scalar-relativistic CCSD(T) predicts that a free pair of neutral gallium and strontium atoms (collision: head-on, energy: CM frame, electronic state: lowest found) (remark: not checked against measurements) has a distance of closest approach at 1000 eV of 0.610 angstrom and a distance of closest approach at 3000 eV of 0.4259 angstrom.